When a Ga atom (bonded to 4 O; 2.84 Å from the defect) at interstitial H (charge +1; as a hydroxyl; nearest metals In at 2.4 Å, In at 2.6 Å, Zn at 2.8 Å, Zn at 2.8 Å and Ga at 2.8 Å) in melt-quenched amorphous InGaZnO₄ (quench rate 270 K/ps) is calculated with DFT (r2SCAN) (remark: such values missed their lab check; a learned potential made the glass), the NQCC C_Q for Ga-71 is 15.3 MHz and the quadrupolar asymmetry is 0.83.